Computed values

Crystal & Symmetry & System & Theory & Remark & Result \\
\hline
MoNbGe2 & P-6m2 & at 5 GPa & GGA-PBEsol & - & average DOS within approximately ±0.2 eV of the Fermi level 1.290 states/eV per atom; mean magnitude of the group velocity on the Fermi surface 2.682 10⁵ m/s \\
C17H13F3O5S & P-1 & - & rVV10 & - & a-axis lattice constant 8.226 angstrom; lattice parameter b 9.270 angstrom; lattice parameter c 11.03 angstrom; mass per unit volume 1.631 g/cc; mean NN distance 1.222 angstrom; minimum distance from O to its nearest neighbors 1.367 angstrom \\
CeRu2P2 & I4/mmm & - & OFR2 & - & computed E_gap 0.00 eV \\
ZrSnSi2O8 & I-4 & - & r2SCAN meta-GGA & - & CBM effective mass 0.52 m0 \\
CaRh2Sn7 & I4/mmm & - & GGA-PBEsol & - & heat of formation -0.43 eV per atom \\
Y8C2BiSb3 & Amm2 & - & GGA-PBEsol & - & average DOS within approximately ±0.4 eV of the Fermi level 0.695 states/eV per atom; shear modulus (VRH average) 32.55 GPa; Hill-averaged Young's modulus 84.86 GPa; Poisson's ratio (Hill) 0.303; isotropic aggregate VP 4.314 km s⁻¹; transverse sound velocity vt of the polycrystalline aggregate 2.292 km s⁻¹ \\
Ba3V2O7 & I4/mmm & spins ferromagnetic & GGA-PBEsol & doubtful & mean atomic volume 13.3 A^3/atom \\
Mn2PdNiSb2 & R3m & - & GGA-PBEsol & - & magnetic moment per atom 1.33 μB per atom \\
orthorhombic Ta3N5 & - & - & HSE06 hybrid DFT & - & computed direct gap Eg,dir 2.440 eV \\
Mn3FePt4 & P4/mmm & - & HSE06 hybrid DFT & not the ground state; doubtful: the cell isn't fully relaxed & heat of formation -0.72 eV per atom \\
CdCu4S5 & I-4 & - & r2SCAN meta-GGA & - & average DOS within approximately ±0.2 eV of the Fermi level 0.719 states/eV per atom \\
IrNiPd4 & Amm2 & -1.5% biaxial strain in the (001) plane & MACE-MPA-0 (machine-learned potential) & - & mean atomic volume 14.3 A^3/atom \\